First-principles data

RPA+ on HSE06's orbitals gives Ruᵢ diffusion in boron nitride (zinc-blende, q=+2) (remark: this method missed its lab check) a three-dimensional diffusion barrier of 3.71 eV.
RPA+ on HSE06's orbitals predicts that Inᵢ diffusion in zinc oxide (wurtzite, q=+3) (remark: r2SCAN's barrier changed by +0.34 eV from the smaller supercell to the larger, so it may not be converged in the cell's size; this method missed its lab check) has an E_mig (within the (0 0 1) plane) of 1.52 eV.
r2SCAN on a learned potential's paths predicts that Dy migration by the vacancy mechanism in Dy2O3 in Ia-3 (charge: 3, path: the easiest) has a migration energy barrier of 2.55 eV.
r2SCAN predicts that Kᵢ diffusion in cubic scandium oxide in #206 (bixbyite, q=+1) has a three-dimensional migration energy of 2.00 eV.
r2SCAN gives platinum-vacancy-assisted migration of platinum-site nickel in cubic platinum in #225 (fcc) a three-dimensional migration energy of 1.09 eV, a max. ETS over solute jumps of 0.89 eV, an activation energy for diffusion of 1.67 eV, a single-vacancy formation energy of 0.58 eV and a binding energy between a solute atom and a vacancy (positive if favourable) of 0.00 eV. Experiment gives Pt (Fm-3m) an activation energy of diffusion of 43.1 kcal/mol (for Ni, 15 at.% Ni).
r2SCAN predicts that B migration by the vacancy mechanism in SiC in F-43m (3C, on Si's site, paired with a vacancy of Si, charge 0, unpaired electrons: 1) has a three-dimensional migration energy of 6.92 eV and a max. ETS over solute jumps of 5.88 eV.
HSE06 predicts that Cᵢ diffusion in hexagonal tungsten disulfide in #194 (bulk 2H, q=0) has an E_mig within the (0 0 1) plane of 2.65 eV.
HSE06 gives H migration by the interstitial mechanism in BeO in P63mc (wurtzite, charge +1) an E_mig within the (0 0 1) plane of 0.77 eV.